{"compound": "Ti₆Cd₂Cu", "space_group": "Fmmm", "method": "r²SCAN", "remark": "without LO-TO splitting", "highest Γ-point phonon frequency [cm-1]": 284}